In7PAs6 in R3m, at 8 GPa
functional: GFN1-xTB (tight binding)
mean atomic volume: 25.0 A^3/atom

tetragonal Hf2TaAl in P4/mmm
functional: rev-vdW-DF2
lowest optical-branch frequency at the BZ center (negative for an imaginary mode): 117.5 cm-1

Zr2AgZn in P4/mmm
functional: r²SCAN
mean atomic volume: 19.1 A^3/atom

orthorhombic Ca2AgAuCu2Si4 in C222
functional: HISS+SOC
mean atomic volume: 17.6 A^3/atom

monoclinic Lu2TiO5 in C2/c
functional: HSE
computed direct gap Eg,dir: 4.886 eV

monoclinic YInNb2O8 in P2
functional: r²SCAN
remark: doubtful: the cell and its end members may not have kept one structure
ΔE_mix vs. P2/c InNbO4 and P2/c YNbO4: 22.77 meV atom⁻¹

monoclinic Ca3MnC4 in C2/m
functional: MACE-MPA-0 (machine-learned potential)
remark: without LO-TO splitting
highest Γ-point phonon frequency: 1506 cm-1

trigonal PtNiCuAl3 in P3m1, +2.4% uniaxial strain along [1-100], other dimensions held
functional: r²SCAN
mean nearest-neighbour distance: 2.521 Å
shortest Pt–neighbor distance in the first coordination shell: 2.556 Å
distance from Pt to its farthest first-shell neighbor: 2.634 Å

hexagonal TaNb3C2N2 in P-6m2
functional: SCAN
density of electronic states g(E) within roughly 0.2 eV on either side of the Fermi level: 0.393 states/eV per atom

rhombohedral Ge3Si5 in R3m, on the lattice of Sn3Si5
functional: DFT-LDA
computed Eg: 0.47 eV

NaS3 in Imm2
functional: GGA-PBEsol
remark: without LO-TO splitting
highest Γ-point phonon frequency: 548 cm-1

rhombohedral In3AlAs3N in R3m
functional: r²SCAN
formation energy from the elements: -0.30 eV atom⁻¹